Computed values

the reaction Si2H6* → 2 SiH3* on Mo(110) precovered with 7.1 F per nm², 1.12 nm² cell by RPBE//rev-vdW-DF2 (remark: the layer rearranges into a higher form than its reference, and a lower one may exist; an adsorbed state may be short-lived; further bonds break past the saddle) => activation energy of the reverse reaction from the separately adsorbed products 0.83 eV